an Ir4Ti4Zr5(101) slab [I4/m] (11.9 Å thin film) was studied in MS1 (remark: doubtful: it includes the strain energy of another functional's geometry), where its surface energy σ equals 2.01 J m-2.
a WTa5(010) slab [Cmmm] (20.8 Å thin film) was studied in DFT-HSE06 (remark: doubtful: it includes the strain energy of another functional's geometry), where its surface energy σ equals 2.68 J m-2.
a BeLiAs(11-20) slab [P63mc] (9.6 Å thin film) was studied in DFT-PBEsol, where its surface energy σ equals 0.94 J m-2.
Within r2SCAN+SOC, the (100) surface of SrPdCuGe2 [I-4m2] (4.3 Å film) (remark: doubtful: it includes the strain energy of another functional's geometry) is found to have a surface energy σ of 0.95 J m-2.
a Zn2SeTe(110) slab [I-42d] (6.2 Å thin film) was studied in SOGGA (remark: doubtful: it includes the strain energy of another functional's geometry), where its surface energy σ equals 0.40 J m-2.
Within DFT-HSE06, an AlCdAsSe(11-20) slab [R3m] (4.1 Å thin film) is found to have a surface energy σ of 0.40 J m-2.
Within vdW-DF-cx, the (110) surface of Au4Sn2Bi3 [C2/m] (7.9 Å film) (remark: doubtful: it includes the strain energy of another functional's geometry) is found to have a surface energy σ of 0.68 J m-2.
Within WC, the (11-20) surface of Pd2AsTe [P-6m2] (4.0 Å film) (remark: doubtful: it includes the strain energy of another functional's geometry) is found to have a surface energy σ of 0.62 J m-2.
Within r2SCAN+rVV10, an Al3FeZr3Si2(10-10) slab [P-62m] (5.7 Å thin film) is found to have a surface energy σ of 1.84 J m-2.
The (11-20) surface of Sc4C2SbTe [P-6m2] (8.6 Å film) was studied in DFT-HSE06 (remark: doubtful: it includes the strain energy of another functional's geometry), where its surface energy σ equals 1.20 J m-2.
Within MACE-MPA-0 (machine-learned potential), an In2Rh(101) slab [I4/mcm] (6.4 Å thin film) (remark: doubtful: the cells may differ in a second way, such as a distortion that only some of them made, so their differences needn't come from the stated change) is found to have a surface energy σ of 0.78 J m-2.
a Sn2Au3Mg8(010) slab [Cmmm] (13.7 Å thin film) was studied in TM (remark: doubtful: it includes the strain energy of another functional's geometry), where its surface energy σ equals 0.94 J m-2.